{"compound": "Ta₆W₅Ru intermetallic", "space_group": "Immm", "method": "r2SCAN+rVV10", "mass per unit volume [g/cm3]": 17.70, "energy relative to competing phases [meV/atom]": 1, "cohesive energy Ec [eV atom⁻¹]": 8.42, "DOS at the Fermi level [per eV per atom]": 0.48}
{"compound": "ZrTi2Ge", "space_group": "I-4", "method": "r²SCAN", "mass per unit volume [g/cm3]": 5.86, "energy relative to competing phases [meV/atom]": 137, "cohesive energy Ec [eV atom⁻¹]": 5.22, "DOS at the Fermi level [per eV per atom]": 0.83}
{"compound": "In₂V₂O₇ (indium vanadium oxide)", "space_group": "C2/m", "method": "r2SCAN+U", "mass per unit volume [g/cm3]": 5.02, "energy relative to competing phases [meV/atom]": 26}
{"compound": "Er₉Fe₁₀Ge₁₀ (erbium iron germanide)", "space_group": "Immm", "method": "r²SCAN", "mass per unit volume [g/cm3]": 9.09, "energy relative to competing phases [meV/atom]": 47, "DOS at the Fermi level [per eV per atom]": 0.49}
{"compound": "HCl phase III", "experiment": "density = 1.507 g/cm³ (rhombic, 81 K)", "method": "rev-vdW-DF2", "mass per unit volume [g/cm3]": 1.61, "energy relative to competing phases [meV/atom]": -463}
{"compound": "NdZnSbO", "space_group": "P4/nmm", "method": "HSEsol", "mass per unit volume [g/cm3]": 7.14, "energy relative to competing phases [meV/atom]": -58}
{"compound": "Fe₆CoSi (iron cobalt silicide)", "space_group": "P4/mmm", "method": "r²SCAN", "mass per unit volume [g/cm3]": 7.68, "energy relative to competing phases [meV/atom]": 29, "cohesive energy Ec [eV atom⁻¹]": 4.82, "DOS at the Fermi level [per eV per atom]": 0.53}
{"compound": "Ti₂NCl₂", "space_group": "P3̄m1", "method": "vdW-DF3-opt2", "mass per unit volume [g/cm3]": 4.00, "energy relative to competing phases [meV/atom]": -42, "DOS at the Fermi level [per eV per atom]": 0.32}
{"compound": "KNi₂Se₂ (potassium nickel selenide)", "space_group": "I4/mmm", "method": "revTPSS", "mass per unit volume [g/cm3]": 5.30, "DOS at the Fermi level [per eV per atom]": 0.53}
{"compound": "Li₂Ni₃F₈ (lithium nickel fluoride)", "space_group": "P4₃32", "method": "r2SCAN+U", "mass per unit volume [g/cm3]": 3.89, "energy relative to competing phases [meV/atom]": 38}
{"compound": "W₂AlSi₃ (tungsten aluminum silicide)", "space_group": "P4mm", "method": "r²SCAN", "mass per unit volume [g/cm3]": 9.61, "energy relative to competing phases [meV/atom]": 11, "cohesive energy Ec [eV atom⁻¹]": 5.86, "DOS at the Fermi level [per eV per atom]": 0.32}
{"compound": "MoGeSi", "space_group": "I4mm", "method": "r²SCAN", "mass per unit volume [g/cm3]": 7.67, "energy relative to competing phases [meV/atom]": 58, "cohesive energy Ec [eV atom⁻¹]": 4.98, "DOS at the Fermi level [per eV per atom]": 0.07}
{"compound": "BaPd", "space_group": "Cmcm", "method": "r²SCAN", "mass per unit volume [g/cm3]": 6.60, "energy relative to competing phases [meV/atom]": 9, "cohesive energy Ec [eV atom⁻¹]": 3.65, "DOS at the Fermi level [per eV per atom]": 0.14}
{"compound": "Ag₂HgSiS₄", "space_group": "I4̄2m", "method": "r²SCAN", "mass per unit volume [g/cm3]": 5.30, "energy relative to competing phases [meV/atom]": 10, "cohesive energy Ec [eV atom⁻¹]": 3.25}
{"compound": "Ga₄SnSb₂Te", "space_group": "I4̄", "method": "r²SCAN", "mass per unit volume [g/cm3]": 5.43, "energy relative to competing phases [meV/atom]": 22}
{"compound": "TcCuAl₂ intermetallic", "space_group": "P4/mmm", "method": "r²SCAN", "mass per unit volume [g/cm3]": 6.74, "energy relative to competing phases [meV/atom]": -12, "cohesive energy Ec [eV atom⁻¹]": 4.76, "DOS at the Fermi level [per eV per atom]": 0.30}
{"compound": "AgCdGaTe₃ (silver cadmium gallium telluride)", "space_group": "I4̄2d", "method": "r2SCAN+rVV10", "mass per unit volume [g/cm3]": 5.90, "energy relative to competing phases [meV/atom]": 10, "cohesive energy Ec [eV atom⁻¹]": 2.87}
{"compound": "Heusler Fe₂TiAl", "method": "r²SCAN", "mass per unit volume [g/cm3]": 6.26, "energy relative to competing phases [meV/atom]": 40, "DOS at the Fermi level [per eV per atom]": 0.57}
{"compound": "Ra2CrNbO6", "space_group": "P63/mmc", "method": "r2SCAN+U", "mass per unit volume [g/cm3]": 8.18, "energy relative to competing phases [meV/atom]": -48}
{"compound": "ordered InTe₀.₅Se₀.₅", "space_group": "P6̄m2", "method": "r2SCAN+rVV10", "mass per unit volume [g/cm3]": 5.58, "energy relative to competing phases [meV/atom]": 19, "cohesive energy Ec [eV atom⁻¹]": 3.15}
{"compound": "4H-ZnSe", "space_group": "P63mc", "experiment": "ZnSe (F-43m): density = 5.26 g/cm³ (theoretical density), cohesive energy = 2.58 eV per atom (bulk 3D crystal)", "method": "r²SCAN", "mass per unit volume [g/cm3]": 5.27, "energy relative to competing phases [meV/atom]": -525, "cohesive energy Ec [eV atom⁻¹]": 2.84}
{"compound": "HgIn6Te4", "space_group": "P-1", "method": "r2SCAN+rVV10", "mass per unit volume [g/cm3]": 6.95, "energy relative to competing phases [meV/atom]": 98, "cohesive energy Ec [eV atom⁻¹]": 2.65, "DOS at the Fermi level [per eV per atom]": 0.31}
{"compound": "Sc3S4", "space_group": "Cmmm", "method": "r²SCAN", "mass per unit volume [g/cm3]": 3.13, "energy relative to competing phases [meV/atom]": 6, "cohesive energy Ec [eV atom⁻¹]": 5.63, "DOS at the Fermi level [per eV per atom]": 0.26}
{"compound": "Ca₃CdTe₄ (calcium cadmium telluride)", "space_group": "P4̄3m", "method": "r2SCAN+rVV10", "mass per unit volume [g/cm3]": 3.73, "energy relative to competing phases [meV/atom]": 275, "cohesive energy Ec [eV atom⁻¹]": 3.55}
{"compound": "TlSe-type In₀.₅Ga₀.₅Te", "method": "r2SCAN+rVV10", "mass per unit volume [g/cm3]": 6.12, "energy relative to competing phases [meV/atom]": 79, "cohesive energy Ec [eV atom⁻¹]": 3.02, "DOS at the Fermi level [per eV per atom]": 0.05}
{"compound": "Y₃RuO₆ (yttrium ruthenium oxide)", "space_group": "R3̄", "method": "r²SCAN", "mass per unit volume [g/cm3]": 5.91, "energy relative to competing phases [meV/atom]": 57, "cohesive energy Ec [eV atom⁻¹]": 6.69}
{"compound": "Cu₃BS₄", "space_group": "I4̄2m", "method": "r²SCAN", "mass per unit volume [g/cm3]": 4.37, "energy relative to competing phases [meV/atom]": -18, "cohesive energy Ec [eV atom⁻¹]": 4.10, "DOS at the Fermi level [per eV per atom]": 0.59}
{"compound": "VS (vanadium sulfide)", "space_group": "Pnma", "system": "spin-restricted", "experiment": "VS (phase not stated): density = 4.89 g/cm³ (specific gravity)", "method": "r²SCAN", "mass per unit volume [g/cm3]": 5.10, "cohesive energy Ec [eV atom⁻¹]": 4.85, "DOS at the Fermi level [per eV per atom]": 0.896}
{"compound": "V₂O₅ (vanadium oxide)", "space_group": "C2/m", "experiment": "V2O5 (orthorhombic, Pmmn): density = 3.35 g/cm³", "method": "r2SCAN+D4", "mass per unit volume [g/cm3]": 3.46, "energy relative to competing phases [meV/atom]": 15}
{"compound": "TiVAl₂ intermetallic", "space_group": "P4/mmm", "method": "r²SCAN", "mass per unit volume [g/cm3]": 4.12, "energy relative to competing phases [meV/atom]": 28, "cohesive energy Ec [eV atom⁻¹]": 4.51, "DOS at the Fermi level [per eV per atom]": 0.49}
{"compound": "BaFe₂(P₂O₇)F₂", "space_group": "Pmmn", "method": "r2SCAN+U", "mass per unit volume [g/cm3]": 4.08, "energy relative to competing phases [meV/atom]": -22}
{"compound": "Ag₃VO₄ (silver vanadium oxide)", "space_group": "I4̄2m", "method": "r2SCAN+rVV10", "mass per unit volume [g/cm3]": 6.11, "energy relative to competing phases [meV/atom]": 46, "cohesive energy Ec [eV atom⁻¹]": 4.44}